With GGA-PBEsol, we obtain for AlInPSb [P3m1] a mean density of states in a window of roughly ±0.4 eV centred on EF of 0.140 states/eV per atom, a Hill-averaged shear modulus GH of 25.69 GPa, a Hill Young's modulus EH of 66.87 GPa, an elastic stiffness coefficient c11 of 89.03 GPa, an elastic stiffness coefficient c12 of 40.37 GPa and an elastic stiffness coefficient c13 of 32.18 GPa. With r2SCAN meta-GGA, we obtain for a neutral missing rhodium atom (next to 8 Rh and 4 Ru) in Pd₂Rh₅Ru [I4/mmm] (32 atoms/cell) a mean outward NN displacement Δr around the defect of -0.056 Å and a maximum host-atom displacement of 0.090 Å. Calculations on Ga11GeSe6S6 [P31m] (close pair) with r²SCAN+D3(BJ) (remark: doubtful: the reference from which the result counts may be unsound) yield a pairwise interaction energy ΔE_int (positive = repulsive) of -1.065 eV. With HSE06 hybrid DFT, we obtain for a neutral missing lead atom (site 1 of 4) in Pb₇SeTe₆ [P1̄] (28-atom host supercell, chemical potentials taken from the elemental phases) (remark: doubtful: it includes the strain energy of another functional's geometry) a formation energy of 2.52 eV. Calculations on a tin dopant on an indium site in InMg₃ [P6₃/mmc] (1-in-12 replacement) with OFR2 (remark: doubtful: it includes the strain energy of another functional's geometry) yield a substitution energy E_sub of -0.07 eV. Calculations on Bi₂Au₃Na₂Rb [R3̄m] with r2SCAN meta-GGA yield a calculated band-gap energy of 0.30 eV. With GAM, we obtain for Cu₃Pt₃Co₂ [R3m] a mean density of states in a window of roughly ±0.4 eV centred on EF of 0.928 states/eV per atom, a spin polarization around the Fermi energy of -45.48 % and a maximum local spin moment of 1.975 μB. With GGA-PBEsol, we obtain for a manganese dopant on a hafnium site in ordered Hf₀.₅Zr₀.₅V₂ [F4̄3m] (1-in-4 replacement) a mean density of states in a window of roughly ±0.4 eV centred on EF of 1.646 states/eV per atom, a spin polarization around the Fermi energy of -0.29 % and a maximum local spin moment of 2.372 μB. With GGA-PBEsol, we obtain for Y4SiSe3 [I4/mmm] an elastic stiffness coefficient c33 of 192.2 GPa, an elastic stiffness coefficient c44 of 31.72 GPa, an isotropic Poisson ratio (VRH) of 0.248, a longitudinal sound velocity vl (polycrystalline) of 5.185 km s⁻¹, a polycrystalline shear wave velocity of 3.003 km s⁻¹ and a Debye temperature from elastic constants of 347.2 K. With HSE06 hybrid DFT, we obtain for Ni5Si [Pmmn] a mean density of states in a window of roughly ±0.4 eV centred on EF of 0.279 states/eV per atom, a spin polarization around the Fermi energy of -27.73 % and a maximum local spin moment of 0.797 μB. With GGA-PBEsol, we obtain for Ir₃Mn [Pm3̄m] a formation enthalpy of -0.15 eV atom⁻¹. With GGA-PBEsol, we obtain for As substituting for Ta in ferroelectric LiTaO3 [R3c] (1 in 8) (remark: doubtful: two programs disagree under PBEsol) a substitution energy E_sub of 6.32 eV.